Computed values

Calculations on an H atom (neighbours Ga at 1.61 Å (which has 3 O), Zn at 1.87 Å (3 O); nearest O at 2.77 and 2.78 Å) at an O vacancy holding two H (charge 0; as two H on metals; the missing O was bonded to 1 Ga and 2 Zn; nearest metals Ga at 1.9 Å, Zn at 1.9 Å, Zn at 2.1 Å, Zn at 3.1 Å and Ga at 3.3 Å) in amorphous In-Ga-Zn oxide (In:Ga:Zn = 1:1:2) with HSE06 on r2SCAN geometries (remark: such values missed their lab check, which had only other elements; a learned potential made the glass) yield a quadrupolar coupling C_Q(²H) of 0.077 MHz and an electric-field-gradient (EFG) asymmetry η of 0.15.